Simulation summary

formula, space group, method, result
LaInTi2O6, Fm-3m, HSE06, density ρ 6.16 g/cm3; energy relative to the most stable decomposition products 223 meV per atom
Na5AgP6O18, No. 1, r²SCAN+rVV10, density ρ 3.07 g/cm3; energy relative to the most stable decomposition products 5 meV per atom; cohesive energy (E_coh) 5.03 eV per atom
DyMgB4, Cmmm, r2SCAN, density ρ 5.92 g/cm3; energy relative to the most stable decomposition products 88 meV per atom; DOS at the Fermi level 0.14 per eV per atom
NaPb2LaSnSe5, Cm, SCAN, density ρ 6.33 g/cm3
ZnFeO2, P42/mmc, r²SCAN+U, density ρ 5.28 g/cm3; energy relative to the most stable decomposition products 51 meV per atom
half-Heusler TaFeSb, No. 216, r2SCAN, density ρ 11.51 g/cm3; energy relative to the most stable decomposition products -55 meV per atom; cohesive energy (E_coh) 5.24 eV per atom
Co2Al4O9, No. 165, r2SCAN, density ρ 4.82 g/cm3; energy relative to the most stable decomposition products 23 meV per atom; cohesive energy (E_coh) 5.92 eV per atom
TaNb2Te, P4/nmm, r²SCAN+rVV10, density ρ 9.91 g/cm3; energy relative to the most stable decomposition products 8 meV per atom; cohesive energy (E_coh) 6.30 eV per atom; DOS at the Fermi level 0.76 per eV per atom
sodium cuprate(III), No. 14, r²SCAN+U, density ρ 4.49 g/cm3; energy relative to the most stable decomposition products -59 meV per atom
ordered Ge0.75Si0.25S2, No. 115, r²SCAN+rVV10, density ρ 3.18 g/cm3; energy relative to the most stable decomposition products 38 meV per atom; cohesive energy (E_coh) 3.92 eV per atom
CdAu2SnS4, No. 112, r2SCAN, density ρ 6.09 g/cm3; energy relative to the most stable decomposition products 39 meV per atom; cohesive energy (E_coh) 3.26 eV per atom
LuCuAsO, No. 129, r2SCAN, density ρ 8.69 g/cm3; energy relative to the most stable decomposition products 49 meV per atom; cohesive energy (E_coh) 5.33 eV per atom; DOS at the Fermi level 0.35 per eV per atom
Li2ZnIn4Se4S2, No. 164, r²SCAN+rVV10, density ρ 4.75 g/cm3; energy relative to the most stable decomposition products 32 meV per atom; cohesive energy (E_coh) 3.36 eV per atom
YCoC, No. 123, r2SCAN, density ρ 5.77 g/cm3; energy relative to the most stable decomposition products 72 meV per atom; cohesive energy (E_coh) 5.78 eV per atom; DOS at the Fermi level 0.22 per eV per atom
CaHgSi, No. 216, r2SCAN, density ρ 6.11 g/cm3; energy relative to the most stable decomposition products 215 meV per atom; cohesive energy (E_coh) 2.67 eV per atom; DOS at the Fermi level 0.05 per eV per atom
Cu2BeSiSe4, I-42m, r2SCAN, density ρ 5.06 g/cm3; energy relative to the most stable decomposition products 37 meV per atom; cohesive energy (E_coh) 3.77 eV per atom